Simulation summary

Task: estimate the PBE0-D3(BJ) result for the gas-phase reaction MnCp(CO)2(SMe2) → MnCp(CO)(SMe2) + CO.
Answer: Mn-C distance to the leaving ligand in the reactant 1.762 Å, total Wiberg-Mayer bond order to the leaving ligand 1.10, relaxed force constant of the bond that breaks 347 N/m, Bader charge on the leaving ligand in the reactant -0.33 e and electronic dissociation energy to unrelaxed fragments 235 kJ/mol

Task: estimate the PBE0-D3(BJ) result for the gas-phase reaction MnCp(C2H4)(CO)2 → MnCp(CO)2 + C2H4.
Answer: Mn-C distance to the leaving ligand in the reactant 2.119 Å, total Wiberg-Mayer bond order to the leaving ligand 0.91, Bader charge on the leaving ligand in the reactant -0.17 e and electronic dissociation energy to unrelaxed fragments 217 kJ/mol

Task: estimate the PBE0-D3(BJ) result for the gas-phase reaction MnCp(CO)2(PMe3) → MnCp(CO)(PMe3) + CO.
Answer: Mn-C distance to the leaving ligand in the reactant 1.755 Å, total Wiberg-Mayer bond order to the leaving ligand 1.11, relaxed force constant of the bond that breaks 362 N/m, Bader charge on the leaving ligand in the reactant -0.34 e and electronic dissociation energy to unrelaxed fragments 249 kJ/mol

Task: estimate the PBE0-D3(BJ) result for the gas-phase reaction MnEt(CO)5 → Mn(CO)5 + Et.
Answer: Mn-C distance to the leaving ligand in the reactant 2.191 Å, total Wiberg-Mayer bond order to the leaving ligand 0.47, relaxed force constant of the bond that breaks 127 N/m, Bader charge on the leaving ligand in the reactant -0.21 e and electronic dissociation energy to unrelaxed fragments 216 kJ/mol